First-principles data

Y2BiO2 (No. 139), uniaxially strained by +1.5% along [100] / AM05 / calculated band gap: 0.00 eV [measured: unstrained Y2BiO2 (I4/mmm): band gap = 0 eV (a metal, no gap)]
CsAuCdSe2 (No. 67), (001) plane strained biaxially by -0.75% / MS2 / calculated band gap: 2.07 eV